Calculated properties

DFT-r2SCAN gives arsenic on the gallium site near the interface of Al2O3 on cation-terminated In0.5Ga0.5As(001) (0.6 Å beneath interface 1 in In0.5Ga0.5As, upper cation-terminated (001) In0.5Ga0.5As–Al2O3 interface) (remark: one site in one model; the same calculation in HSE06 missed its lab check) an E_t − E_v (+2/0), In0.5Ga0.5As of 0.10 eV.